Computed values

We ran r2SCAN on monoclinic RhTi2 [#12] and found that its average distance d_avg from Ti to the 8 nearest atoms is 2.736 Å.